When RaHg5 (P6/mmm) is calculated with r2SCAN, the reflectance (450 nm) is 52 %, the reflectance (550 nm) is 46 %, the reflectance (633 nm) is 49 % and the reflectance (650 nm) is 48 %.

When CuPd6Ba2P (R-3m, No. 166) is calculated with r2SCAN, the mean Bader charge (Ba) is 1.31 e, the mean Bader charge (Pd) is -0.41 e, the mean Bader charge (Cu) is -0.07 e and the mean Bader charge (P) is -0.11 e.

We ran r2SCAN on IrCs3F6 (C2/m, No. 12) and found that its formation energy is -2.50 eV/atom.

We ran r2SCAN on Cu2GdLa3O8 (P4mm, No. 99) and found that its hole mass (in the ab plane) is 0.35 m_e.